Formula  Space group  Case  Method  Remark  Result
Sb4P3Cl3  Pm  sulfur incorporated on the chlorine sublattice (site 6 of 6), 16.7% S substitution  DFT-r2SCAN  -  D(E) averaged from about 0.4 eV below to about 0.4 eV above EF 0.152 states/eV per atom
In3GaP4  Amm2  -  DFT-PBEsol  -  Voigt–Reuss–Hill shear modulus 35.75 GPa; VRH Young's modulus 91.68 GPa; Poisson's ratio (Voigt–Reuss–Hill average) 0.282; Vickers hardness (empirical model) 5.399 GPa; polycrystalline longitudinal sound velocity 5.033 km s⁻¹; transverse elastic wave velocity in the polycrystal 2.773 km s⁻¹
In5GaP6 (10-10)  P31m  12.5 Å thick film  PW91  doubtful: it includes the strain energy of another functional's geometry  surface energy σ 0.54 J m⁻²
LiMg7  P-6m2  zinc incorporated on the magnesium sublattice (site 3 of 3), +0.5% biaxial strain in the (0001) plane, 1/21 doping  DFT-r2SCAN  -  D(E) averaged from about 0.4 eV below to about 0.4 eV above EF 0.342 states/eV per atom
RuCuAl4  I422  -  DFT-r2SCAN  -  mean atomic volume 15.2 A^3/atom
Ga2AlAs3 (11-20)  P3m1  8.0 Å thick film  PET-OMat-S (machine-learned potential)  -  surface energy σ 0.60 J m⁻²
In4TeSSe2  Cm  -  r2SCAN+rVV10  -  calculated min. direct gap 0.623 eV
TiNbAlC  P-3m1  (11-20) surface, 7.7 Å film  DFT-PBE  -  workfunction 3.38 eV